{"compound": "SrTiO₃ (amorphous)", "system": "reaction Sr-O + H2 → Sr-H + H-O of one molecule with one Sr-O bond, at one 2.47 Å bond picked for a low product, with the attacked Sr bonded to 8 O, and the leaving O to 1 Ti and 2 Sr at angles of 102° and 117° to the bond, at the transition state", "method": "r2SCAN+rVV10", "remark": "a learned potential made the glass; other bonds change too; reducing the cations instead may be far more favourable; the attacked bond doesn't fully break; a higher saddle may lie on the way", "Bader effective charge of the Sr being attacked [e]": 1.62, "QTAIM charge of the leaving O atom [e]": -1.24, "partial charge (Bader) on the attacking H of the molecule [e]": -0.46, "QTAIM charge of the transferred H atom [e]": 0.36}